compound  space group  method  mean K-site bond distance (CN = 6) [Å]
ordered Cs0.8K0.2F  C2/m  GGA-PBE  2.838